Computed values

Within PBE, Ge3N4 (I-43d) is found to have a V/N of 11.9 Å3/atom.